Calculations on H$_{\mathrm{i}}$-N$_{\mathrm{i}}$ in wurtzite GaN (charge +1, spin 1/2, about C1 symmetry, nucleus: Ga with 4 N at 1.95 to 1.97 Å, 2.91 Å from the atom with the most spin) with DD-PBE0 on HSE06 geometries (remark: the isotropic part lacks core polarization) yield a ⁶⁹Ga isotropic hyperfine coupling of -12.5 MHz and an anisotropic part (A∥ − a$_{iso}$)/2 of the ⁶⁹Ga hyperfine interaction of 0.85 MHz.

Calculations on C on O's site next to a vacancy of O in β-Ga2O3 (space group C2/m) (charge +1, spin 1/2, on the O site with 3 Ga at a mean 1.91 Å and the O site with 4 Ga at a mean 2.01 Å, about Cs symmetry, nucleus: Ga with 4 O at 1.79 to 2.04 Å, part of the defect, 4.96 Å from the atom with the most spin) with r2SCAN on HSE06 geometries (remark: this charge is never the stable one; the isotropic part lacks core polarization; in a test radical the isotropic part was over 25% off the all-electron value) yield a ⁶⁹Ga isotropic hyperfine coupling of 0.12 MHz and an anisotropic part (A∥ − a$_{iso}$)/2 of the ⁶⁹Ga hyperfine interaction of 0.14 MHz.

With PBEsol on HSE06 geometries, we obtain for Va$_{\mathrm{In}}$-H$_{\mathrm{i}}$ in InGaZnO$_4$ (space group P2/m) (Ga and Zn ordered in rows, charge -1, spin 1/2, on the In site with 6 O at a mean 2.19 Å, about Cs symmetry, nucleus: Ga with 5 O at 1.87 to 2.17 Å, 3.7 Å from the atom with the most spin, mean of 2 alike) (remark: the isotropic part lacks core polarization) a ⁶⁹Ga isotropic hyperfine coupling of -8.53 MHz and an anisotropic part (A∥ − a$_{iso}$)/2 of the ⁶⁹Ga hyperfine interaction of 0.23 MHz.